{"formula": "ScRhSi2", "sg": "Pnma", "case": "holes", "xc": "HSE06 + SOC", "thermoelectric power at room temperature and a carrier density of 1e+18 cm⁻³ [μV K⁻¹]": 2, "thermoelectric power at room temperature and a carrier density of 1e+19 cm⁻³ [μV K⁻¹]": 1, "thermoelectric power at room temperature and a carrier density of 1e+20 cm⁻³ [μV K⁻¹]": 1}
{"formula": "magnesium orthostannate", "sg": "#55", "case": "hole carriers", "xc": "r2SCAN + SOC", "thermoelectric power at room temperature and a carrier density of 1e+19 cm⁻³ [μV K⁻¹]": 444, "thermoelectric power at room temperature and a carrier density of 1e+20 cm⁻³ [μV K⁻¹]": 259}
{"formula": "Ruddlesden-Popper barium orthoplumbate", "case": "hole carriers", "xc": "HSE06 + SOC", "thermoelectric power at room temperature and a carrier density of 1e+18 cm⁻³ [μV K⁻¹]": 753, "thermoelectric power at room temperature and a carrier density of 1e+19 cm⁻³ [μV K⁻¹]": 555, "thermoelectric power at room temperature and a carrier density of 1e+20 cm⁻³ [μV K⁻¹]": 358, "thermoelectric power at room temperature and a carrier density of 1e+21 cm⁻³ [μV K⁻¹]": 170}
{"formula": "Nd2O2(O2)", "sg": "C2/m", "case": "holes", "xc": "HSE06", "thermoelectric power at room temperature and a carrier density of 1e+18 cm⁻³ [μV K⁻¹]": 634, "thermoelectric power at room temperature and a carrier density of 1e+19 cm⁻³ [μV K⁻¹]": 437, "thermoelectric power at room temperature and a carrier density of 1e+20 cm⁻³ [μV K⁻¹]": 246, "thermoelectric power at room temperature and a carrier density of 1e+21 cm⁻³ [μV K⁻¹]": 105}
{"formula": "Sr5Ta4O15", "sg": "#165", "case": "n-type carriers", "xc": "HSE06 + SOC", "thermoelectric power at room temperature and a carrier density of 1e+18 cm⁻³ [μV K⁻¹]": -534, "thermoelectric power at room temperature and a carrier density of 1e+19 cm⁻³ [μV K⁻¹]": -336, "thermoelectric power at room temperature and a carrier density of 1e+20 cm⁻³ [μV K⁻¹]": -148, "thermoelectric power at room temperature and a carrier density of 1e+21 cm⁻³ [μV K⁻¹]": -78}
{"formula": "10H-zinc sulfide", "case": "hole carriers", "xc": "HSE06 + SOC", "thermoelectric power at room temperature and a carrier density of 1e+18 cm⁻³ [μV K⁻¹]": 542, "thermoelectric power at room temperature and a carrier density of 1e+19 cm⁻³ [μV K⁻¹]": 347, "thermoelectric power at room temperature and a carrier density of 1e+20 cm⁻³ [μV K⁻¹]": 175}
{"formula": "Sr5Se4S", "sg": "#139", "case": "n-type carriers", "xc": "HSE06 + SOC", "thermoelectric power at room temperature and a carrier density of 1e+21 cm⁻³ [μV K⁻¹]": -29}
{"formula": "AuTe2Cl", "sg": "#63", "case": "n-type carriers", "xc": "r2SCAN + SOC", "remark": "The undoped crystal's own electrons and holes change the coefficient by 10 μV/K or more up to 10²⁰ per cm³ at 300 K, up to 10²¹ at 600 K and up to 10²¹ at 900 K, and the second set's often at heavier doping and lower temperature too. Those values hang on the overlap, and on giving electrons and holes the same relaxation time. r2SCAN can close a real gap. HSE06 gives these bands no gap", "thermoelectric power at room temperature and a carrier density of 1e+19 cm⁻³ [μV K⁻¹]": -3}
{"formula": "CaInF5", "sg": "#15", "case": "hole carriers", "xc": "HSE06 + SOC", "thermoelectric power at room temperature and a carrier density of 1e+21 cm⁻³ [μV K⁻¹]": 146}
{"formula": "Sn4GeTe4Se", "sg": "#160", "case": "n-type carriers", "xc": "HSE06 + SOC", "thermoelectric power at room temperature and a carrier density of 1e+21 cm⁻³ [μV K⁻¹]": -38}
{"formula": "TiCoBi", "sg": "#216", "case": "hole carriers", "xc": "HSE06 + SOC", "thermoelectric power at room temperature and a carrier density of 1e+18 cm⁻³ [μV K⁻¹]": 591, "thermoelectric power at room temperature and a carrier density of 1e+19 cm⁻³ [μV K⁻¹]": 394, "thermoelectric power at room temperature and a carrier density of 1e+20 cm⁻³ [μV K⁻¹]": 206, "thermoelectric power at room temperature and a carrier density of 1e+21 cm⁻³ [μV K⁻¹]": 68}
{"formula": "Al5C3N", "sg": "#194", "case": "n-type carriers", "xc": "HSE06 + SOC", "thermoelectric power at room temperature and a carrier density of 1e+18 cm⁻³ [μV K⁻¹]": -468, "thermoelectric power at room temperature and a carrier density of 1e+19 cm⁻³ [μV K⁻¹]": -273, "thermoelectric power at room temperature and a carrier density of 1e+20 cm⁻³ [μV K⁻¹]": -108}